Simulation summary

| formula | space group | case | theory | remark | density of states within about 0.4 eV of the Fermi energy [states/eV per atom] |
|---|---|---|---|---|---|
| NiZnSn2 | P-3m1 | Ag substituting for Zn, under -2% of biaxial strain in the (0001) plane, 16.7% Ag | rev-vdW-DF2 | - | 0.399 |
| hexagonal Nb5TaN6 | No. 187 | titanium dopant on a niobium site (site 2 of 3), dopant: Ti, 6.67% | MS2 | - | 0.211 |
| SbNbS4 | P-6m2 | W substituting for Nb, 1 in 4 | PBE+D3(BJ) | - | 0.479 |
| Ta6NiZn | Pm-3 | Cd substituting for Zn, 1 in 4 | optB88-vdW | doubtful | 1.051 |
| cubic Laves phase Ir2Ca | - | nickel dopant on an iridium site, 1-in-16 replacement | DFT (PBEsol) | - | 0.856 |
| rhombohedral Al4CuRu | No. 166 | indium dopant on an aluminum site (10-fold site), 1-in-16 replacement | DFT (PBE) | - | 0.393 |
| R8 Ge | - | neutral interstitial carbon, supercell of 32 atoms | GFN1-xTB (tight binding) | - | 0.181 |
| cubic OsVTa2 | No. 225 | - | DFT (PBE) | - | 0.670 |